We ran DFT-PBE on Pd1 Ru2 Zr3 (Cmmm, orthorhombic) and found that its cell volume per atom is 18 Å3/atom.